compound  system  functional  remark  result
interstitial H in amorphous In-Si-Zn-O with an In:Si:Zn atomic ratio of 3:1:2  site average  HSE06 (relaxed in HSE06)  a learned potential made the glass; not checked against measurements; in r2SCAN it would probably ionise first at some sites; a larger cell would probably lower r2SCAN's barrier at some sites  lowest single-hop barrier (charge -1, from H on metal to a hydroxyl) 1.03 eV
B1-phase GaN with Ca occupying 4.17% and Ge occupying 4.17% of cation sites  σ = 0, single SQS configuration, Ga44Ca2Ge2N48  r²SCAN+rVV10  not checked against measurements  lattice constant a 4.239 Å
silicon (001) (clean, 2x1 reconstruction)  band of the Ge-Si stretch of SiH2 bonded to Cl and Ge (mixed with the motion of the slab's own bonds; one mode per cell) at the reacting site after the step SiH3Cl(g) → SiH2Cl* + H* (at the two atoms of one dimer (bare Si and bare Ge)), computational cell 2.4 nm² in area  PBEsol  the product may have lower forms  mean length of the stretching bonds 2.374 Å
amorphous oxide with a metal composition of In:Ga:Zn = 2:1:2  Zn atom (bonded to 5 O; 2.83 Å from the defect) at two interstitial H from a split H2 (charge 0; as one H on metal and a hydroxyl; the metals nearest to either H are Zn at 1.6 Å, In at 2.7 Å, In at 2.8 Å, Zn at 2.8 Å and In at 3.1 Å)  LAK on r²SCAN geometries  such values missed their lab check; a learned potential made the glass  quadrupole coupling C_Q of ⁶⁷Zn 20.8 MHz